Computed values

Calculations on gaseous RhCp(CO)(thf) (name: carbonyl(cyclopentadienyl)(tetrahydrofuran)rhodium) with ωB97M-V//ωB97X-D3(BJ) yield a Rh 4d AO contribution to the ionized MO (vertical ionization) of 50 %, a C 2p AO contribution to the ionized MO (vertical ionization) of 43 %, an O 2p AO contribution to the ionized MO (vertical ionization) of 4 % and an rms radius of the hole orbital for vertical ionization of 1.9 Å.